1. YWO4 (010) in Cmmm, d_slab = 6.9 Å: DFT-LDA (remark: doubtful: it includes the strain energy of another functional's geometry) E_surf 0.8 J/m^2
2. SnMoS3Se in C2/m, freestanding sheet, 1L: HISS (remark: doubtful) calculated minimum direct energy gap 0.901 eV
3. Mg6RhAg in I4/mmm, neutral missing silver atom, supercell size: 72 atoms, reference: pure elements: DFT-LDA (remark: doubtful: it includes the strain energy of another functional's geometry) formation energy E_f 0.6 eV
4. Zr2NiGeSi in C2/m: HSE06 hybrid DFT average volume per atom 16 Å^3/atom
5. Pd2Si in P31m, indium dopant on a silicon site (site 2 of 2), 1/9 substitution: MACE-MPA-0 (machine-learned potential) substitutional energy 0.6 eV
6. Mg2SnSiAs4 in I-4, indium dopant on a magnesium site (site 2 of 2), 1/10 substitution: AM05 calculated width of the largest electronic gap close to EF 0.935 eV, calculated HOMO-LUMO energy gap ΔEHL 0.000 eV
7. Y3Se2S2 in C2/m: r2SCAN meta-GGA shortest interatomic distance 2.771 Å
8. In3Al2P3Sb2 (11-20) in R3m, d_slab = 6.3 Å: HSEsol calculated energy band gap 0.9 eV